Simulation summary

Ge6STe5 (No. 1), neutral interstitial Li, 24-atom simulation cell / HSE06 / theoretical widest DOS gap near the Fermi level EF: 0.353 eV / theoretical occupied-unoccupied gap: 0.000 eV
In3Au (No. 225) / PBEsol (remark: doubtful: the cell and its end members may not have kept one structure) / enthalpy of mixing ΔH_mix with respect to pure Im-3m gold and Im-3m indium: -15.37 meV/atom
Cs2MnBr6(111) slab (No. 225), 12.2 Å thin film / HSE06 / CBM depth below vacuum: 5.40 eV
BaMgAg2In(100) slab (No. 119), 9.0 Å thin film / HSE06 / vacuum work function: 3.20 eV
BaLaNSe (Pca21) / PBEsol / enthalpy of formation: -1.60 eV/atom
Mn5Ir (No. 189), Zn substitutional on Mn (next to 2 Ir and 10 Mn), 1 out of 30 / PBEsol / ΔE_sub: 0.79 eV
ordered Hf0.5Ti0.5SSe (No. 10), neutral Se antisite on the S site, 24-atom simulation cell / r²SCAN+D3(BJ) / avg. 1NN radial relaxation around the defect (+ outward, − inward): 0.035 Å / maximum host-atom displacement Δr_max: 0.037 Å
ordered Sn0.375Si0.625 (No. 25), neutral interstitial F, in the silicon-rich limit, using a cell of 32 atoms / PBEsol / formation energy: -2.21 eV
Cu2HgSnSe2Te2 (No. 42), neutral Cu-site vacancy, supercell size: 32 atoms, reference: pure elements / HSE06 (remark: doubtful: it includes the strain energy of another functional's geometry) / formation energy: 1.02 eV
FeCo2Ni(110) slab (No. 99), 7.0 Å thin film / HISS / mean density of states in a window of roughly ±0.2 eV centred on EF: 0.138 states/eV per atom / spin polarization P close to the Fermi level: 40.91 % / largest on-site spin moment: 3.361 μ_B
Au12CuIn3 (No. 38), neutral In-site vacancy (site 2 of 2), 32-atom simulation cell / PBEsol / mean density of states in a window of roughly ±0.4 eV centred on EF: 0.318 states/eV per atom
MgIrZn2 (No. 139) / r2SCAN / lattice parameter along the a axis: 3.806 Å / cell parameter along the c axis: 7.897 Å